Calculated properties

Calculations on cubic NbAlSr2O6 (space group Fm-3m) with HSE06 yield a net magnetization of 0.0 μB per atom.

With r²SCAN, we obtain for monoclinic Be2Te3O8 (space group C2/c) a net magnetization of 0.0 μB per atom.